Calculated properties

Q: What does r²SCAN+U give for LiCoAsO4 in P21/m?
A: The enthalpy of formation is -1.71 eV per atom.

Task: estimate the r²SCAN result for ZnSn2F6 in P21/c.
Answer: enthalpy of formation -2.45 eV per atom

Task: estimate the r²SCAN result for aluminum antimonate (AlSbO$_{4}$) in Cmmm.
Answer: enthalpy of formation -2.31 eV per atom

Q: What does r²SCAN give for Au$_{4}$SrBa$_{5}$ in C2/m?
A: The enthalpy of formation is -0.64 eV per atom.

Q: What does r²SCAN+rVV10 give for Ga$_{2}$SrTe$_{4}$ in I422?
A: The enthalpy of formation is -0.86 eV per atom.

Q: What does r²SCAN give for GaPdLi$_{2}$ in F$\bar{4}$3m?
A: The enthalpy of formation is -0.54 eV per atom.

Task: estimate the r²SCAN result for Zn$_{5}$Ca$_{2}$Si$_{3}$ in P$\bar{4}$m2.
Answer: enthalpy of formation -0.24 eV per atom

Q: What does r²SCAN give for BiErO$_{4}$ in C2/c?
A: The enthalpy of formation is -2.24 eV per atom.

Task: estimate the r²SCAN result for Ga₃CuNd in I4mm, tetragonal.
Answer: enthalpy of formation -0.59 eV per atom

Task: estimate the r²SCAN+rVV10 result for ZrHg$_{2}$S$_{2}$ in P$\bar{3}$m1.
Answer: enthalpy of formation -1.04 eV per atom

Task: estimate the r²SCAN+U result for Co$_{3}$NiLa$_{4}$O$_{12}$ in P$\bar{1}$.
Answer: enthalpy of formation -2.53 eV per atom

Q: What does r²SCAN give for Pd$_{5}$LaSb$_{2}$ in Immm?
A: The enthalpy of formation is -0.65 eV per atom.

Task: estimate the r²SCAN result for Ga$_{2}$Cu$_{4}$Sr in I4/mcm.
Answer: enthalpy of formation -0.23 eV per atom

Q: What does r²SCAN+rVV10 give for Li2BaCl4 in I-42d?
A: The enthalpy of formation is -2.45 eV per atom.

Q: What does r²SCAN+rVV10 give for Sr$_{4}$Ge$_{2}$Bi$_{5}$ in P2/m?
A: The enthalpy of formation is -0.69 eV per atom.

Q: What does r²SCAN+rVV10 give for Cu$_{2}$KCs$_{2}$Br$_{6}$ in C2/m?
A: The enthalpy of formation is -1.26 eV per atom.

Q: What does r²SCAN give for GaNiPd$_{2}$ in Fmmm?
A: The enthalpy of formation is -0.39 eV per atom.

Task: estimate the r²SCAN+U result for CaMnP4O12 in C2/c.
Answer: enthalpy of formation -2.62 eV per atom

Task: estimate the r²SCAN+U result for Pu₇AsBr₁₂ in R-3, rhombohedral.
Answer: enthalpy of formation -1.83 eV per atom

Q: What does r²SCAN+rVV10 give for InCdCsCl$_{6}$ in P312?
A: The enthalpy of formation is -1.67 eV per atom.

Task: estimate the r²SCAN result for CaAgGa6 in P4/mmm.
Answer: enthalpy of formation -0.25 eV per atom

Task: estimate the r²SCAN+U result for URb$_{3}$I$_{2}$Br$_{6}$ in C2/m.
Answer: enthalpy of formation -1.59 eV per atom

Q: What does r²SCAN give for Sc$_{6}$ZnSe$_{3}$S$_{2}$ in C2/m?
A: The enthalpy of formation is -1.67 eV per atom.

Task: estimate the r²SCAN+U result for YCu3Co4O12 in Im-3.
Answer: enthalpy of formation -1.38 eV per atom

Task: estimate the r²SCAN result for InAcO$_{3}$ in Pnma.
Answer: enthalpy of formation -2.79 eV per atom

Q: What does r²SCAN give for YbBO2(OH) in P21/c?
A: The enthalpy of formation is -2.49 eV per atom.

Q: What does r²SCAN give for Au$_{12}$Ag$_{3}$Sc in P4/mmm?
A: The enthalpy of formation is -0.19 eV per atom.

Task: estimate the r²SCAN+U result for Mn$_{3}$GeO$_{6}$ in R3.
Answer: enthalpy of formation -1.99 eV per atom

Q: What does r²SCAN give for uranium rhodium germanium (URhGe) in Pnma?
A: The enthalpy of formation is -0.74 eV per atom.

Q: What does r²SCAN+rVV10 give for CsPO$_{2}$S in P$\bar{1}$?
A: The enthalpy of formation is -1.94 eV per atom.

Task: estimate the r²SCAN+U result for CuPd2F6 in P42/mnm.
Answer: enthalpy of formation -1.55 eV per atom

Q: What does r²SCAN give for copper aluminum diselenide (CuAlSe$_{2}$) in R3m?
A: The enthalpy of formation is -0.66 eV per atom.